RPBE//rev-vdW-DF2 run on CH3OH* + F* → CH3O* + HF* over Ir(211) at an F precoverage of 12.8 per nm², periodic surface cell of 1.09 square nanometres (remark: the layer rearranges into a higher form than its reference, and a lower one may exist; the top lies below the separated reactants or products) finished: activation energy relative to the separately adsorbed reactants = 1.09 eV